{"formula": "ZnLa2", "sg": "No. 123", "xc": "DFT-HSE06", "atomic volume [Å3/atom]": 31.0}
{"formula": "Rb3NaH4Po4", "sg": "No. 44", "xc": "DFT (LDA)", "E_form [eV atom⁻¹]": -0.48}
{"formula": "La2AgAl7", "sg": "No. 115", "xc": "rev-vdW-DF2", "DOS near EF (about ±0.2 eV) [states/eV per atom]": 0.319}
{"formula": "MgHg2Zn3S6", "sg": "No. 156", "xc": "MACE-MPA-0+D3(BJ) (machine-learned potential)", "elastic tensor component C44 [GPa]": 15.68, "isotropic Poisson ratio (VRH)": 0.362, "longitudinal sound speed in the polycrystalline material [km s⁻¹]": 4.233, "polycrystalline transverse sound velocity [km s⁻¹]": 1.967, "elastic Debye temperature θD [K]": 235.3}
{"formula": "FeNi4", "sg": "No. 87", "xc": "DFT-HSE06", "remark": "doubtful", "wavenumber of the lowest-lying optical phonon at the Brillouin zone centre (negative if imaginary) [cm⁻¹]": -437.7}
{"formula": "Ba2MgB2O6", "sg": "R-3m", "xc": "rSCAN", "remark": "doubtful: it includes the strain energy of another functional's geometry", "E_form [eV atom⁻¹]": -3.00}
{"formula": "Ti6ZnAs2", "sg": "No. 189", "xc": "r²SCAN+SOC", "DOS near EF (about ±0.2 eV) [states/eV per atom]": 0.668}
{"formula": "Co7Al", "sg": "No. 225", "case": "-0.75% strain applied along the [001] axis", "xc": "PBEsol+DMFT", "largest long-lived d-shell local moment in the paramagnetic state [μB]": 0.743, "maximum equal-time d-shell moment [μB]": 1.649, "m*/m_band": 2.088}
{"formula": "CsNaZn2Sb2", "sg": "No. 164", "xc": "vdW-DF3-opt2", "hole effective mass (harmonic mean over directions) [m₀]": 0.088}
{"formula": "Cl3F", "sg": "No. 36", "case": "under an applied pressure of 8 GPa", "xc": "PET-OMAD-S+D3(BJ) (machine-learned potential)", "atomic volume [Å3/atom]": 16.5}
{"formula": "Ca2SeF2", "sg": "No. 139", "xc": "DFT-PBEsol", "static dielectric constant ε0": 15.2}
{"formula": "YPt3P", "sg": "No. 99", "case": "biaxially strained by -3% in the (001) plane", "xc": "DFT-r2SCAN", "lattice strain perpendicular to the (001) planes [%]": 2.472}
{"formula": "rubidium aluminate", "sg": "No. 122", "xc": "DFT-HSE06", "computed E_gap [eV]": 5.66}
{"formula": "Al2B3P4Sb", "sg": "R3m", "case": "on the lattice of Al2B3P4As", "xc": "DFT-PBEsol", "wavenumber of the lowest-lying optical phonon at the Brillouin zone centre (negative if imaginary) [cm⁻¹]": 58.46}
{"formula": "BaPbIn2N2", "sg": "No. 74", "xc": "PET-OMAD-S (machine-learned potential)", "remark": "without LO-TO splitting", "highest-frequency Γ mode without LO–TO splitting [cm⁻¹]": 545}
{"formula": "Ca2LaTaO6", "sg": "No. 148", "xc": "DFT-HSE06", "unit cell dimension a [Å]": 5.915, "c [Å]": 14.28, "ρ [g/cm3]": 5.710, "average nearest-neighbor distance [Å]": 2.103}